{"compound": "A-La2O3", "system": "germanium-on-lanthanum substitution, net magnetization 0 μB (q = +1), 1 μB (q = 0)", "method": "r²SCAN", "remark": "one charge is never the lowest (negative U)", "total mass-weighted distortion ΔQ (+1/0) [amu^½ Å]": 3.83, "largest atom displacement on changing charge state, +1/0 [Å]": 0.24}
{"compound": "rutile SnO2", "system": "palladium-on-tin substitution, net magnetization 0 μB (q = 0), 1 μB (q = -1)", "method": "DD-r2SCAN", "total mass-weighted distortion ΔQ (0/-1) [amu^½ Å]": 1.66, "largest atom displacement on changing charge state, 0/-1 [Å]": 0.19}
{"compound": "4H-SiC", "space_group": "P63mc", "system": "Mg on Si's site next to interstitial F, on the hexagonal site of Si, net spin 0 μB at charge -1 and 1 μB at charge -2, in a metastable form at charge -1", "method": "DD-r2SCAN", "remark": "one charge is never the lowest (negative U)", "total mass-weighted distortion ΔQ (-1/-2) [amu^½ Å]": 9.06, "largest atom displacement on changing charge state, -1/-2 [Å]": 1.90}
{"compound": "diamond cubic Si", "system": "interstitial copper atom paired with tin on a lattice site, net magnetization 0 μB (q = +1), 1 μB (q = 0)", "method": "DD-r2SCAN", "total mass-weighted distortion ΔQ (+1/0) [amu^½ Å]": 0.28, "largest atom displacement on changing charge state, +1/0 [Å]": 0.01}
{"compound": "bixbyite In2O3", "space_group": "Ia-3", "system": "Zn on In's site next to a vacancy of In, on the In site with 6 O neighbours at a mean 2.18 Å and the In site with 6 O neighbours at a mean 2.19 Å, net spin 0 μB at charge -2 and 1 μB at charge -3, in a metastable form at charge -2", "method": "r²SCAN", "remark": "one charge is never the lowest (negative U); the pair isn't bound at some charges", "total mass-weighted distortion ΔQ (-2/-3) [amu^½ Å]": 7.06, "largest atom displacement on changing charge state, -2/-3 [Å]": 1.24}
{"compound": "O vacancy near the amorphous Al2O3/β-Ga2O3(-201) interface", "system": "a-Al2O3 side, 3.7 Å from interface 1, site with 3 Al nearest neighbors", "method": "HSE06", "remark": "one site in one model; one charge is only metastable; a lower structure may be missing; this method missed its lab check; includes rebonding", "mass-weighted distortion ΔQ (+2/0) [amu^½ Å]": 11.9}
{"compound": "wurtzite AlN", "space_group": "P63mc", "system": "Zn on Al's site next to a vacancy of Al, net spin 2 μB at charge 0 and 3 μB at charge -1", "method": "r²SCAN", "remark": "the spin is unsure; may be a broken-symmetry spin state", "total mass-weighted distortion ΔQ (0/-1) [amu^½ Å]": 0.82, "largest atom displacement on changing charge state, 0/-1 [Å]": 0.07}
{"compound": "an O vacancy near the interface of SiO2 on GaN(1-100)", "system": "2.3 Å into the amorphous SiO2 from interface 1, at a site bonded to 2 Si", "method": "HSE06", "remark": "one site in one model; a metastable level; this method missed its lab check; includes rebonding", "mass-weighted distortion ΔQ (+1/0) [amu^½ Å]": 10.5}
{"compound": "β-Ga2O3", "space_group": "C2/m, monoclinic", "system": "interstitial hydrogen atom paired with a lithium-on-gallium substitution, on Ga bonded to 4 O at 1.84 Å on average, magnetization 1 μB per cell at charge 0 and 0 μB per cell at charge -1", "method": "HISS", "total mass-weighted distortion ΔQ (0/-1) [amu^½ Å]": 2.43, "largest atom displacement on changing charge state, 0/-1 [Å]": 0.18}
{"compound": "HfZrO4", "space_group": "Pc, monoclinic", "system": "titanium-on-hafnium substitution, net magnetization 1 μB (q = +1), 0 μB (q = 0)", "method": "r²SCAN", "remark": "the same atoms are lower as another defect; one charge would lose its carrier to a band", "total mass-weighted distortion ΔQ (+1/0) [amu^½ Å]": 2.43, "largest atom displacement on changing charge state, +1/0 [Å]": 0.19}
{"compound": "wurtzite ZnO", "space_group": "P63mc", "system": "Fe on Zn's site, net spin 5 μB at charge +1 and 4 μB at charge 0", "method": "DD-r2SCAN", "total mass-weighted distortion ΔQ (+1/0) [amu^½ Å]": 1.43, "largest atom displacement on changing charge state, +1/0 [Å]": 0.13}
{"compound": "beta-Si3N4", "space_group": "P63/m", "system": "Ge on Si's site next to P on Si's site, net spin 0 μB at charge -1 and 1 μB at charge -2, in a metastable form at charge -2", "method": "HISS", "remark": "it has rearranged away from the named sites; one charge is never the lowest (negative U)", "total mass-weighted distortion ΔQ (-1/-2) [amu^½ Å]": 2.67, "largest atom displacement on changing charge state, -1/-2 [Å]": 0.32}
{"compound": "hafnon (HfSiO4)", "system": "nickel-on-hafnium substitution, net magnetization 3 μB (q = -1), 2 μB (q = -2)", "method": "HSE06", "total mass-weighted distortion ΔQ (-1/-2) [amu^½ Å]": 2.24, "largest atom displacement on changing charge state, -1/-2 [Å]": 0.25}
{"compound": "wurtzite GaN", "system": "gallium-site vacancy paired with an iron-on-gallium substitution, net magnetization 3 μB (q = +1), 2 μB (q = 0)", "method": "r²SCAN", "remark": "the spin is unsure; may be a broken-symmetry spin state", "total mass-weighted distortion ΔQ (+1/0) [amu^½ Å]": 1.22, "largest atom displacement on changing charge state, +1/0 [Å]": 0.09}
{"compound": "alpha-quartz SiO2", "space_group": "P3_221, trigonal", "system": "interstitial copper atom paired with a carbon-on-oxygen substitution, μ_tot(q = 0) = 1 μB, μ_tot(q = -1) = 0 μB, q = -1 in a metastable atomic configuration", "method": "r²SCAN", "total mass-weighted distortion ΔQ (0/-1) [amu^½ Å]": 2.16, "largest atom displacement on changing charge state, 0/-1 [Å]": 0.26}
{"compound": "C", "space_group": "Fd-3m, cubic", "system": "interstitial hydrogen atom paired with magnesium on a lattice site, net magnetization 1 μB (q = 0), 0 μB (q = -1)", "method": "r²SCAN", "total mass-weighted distortion ΔQ (0/-1) [amu^½ Å]": 0.32, "largest atom displacement on changing charge state, 0/-1 [Å]": 0.10}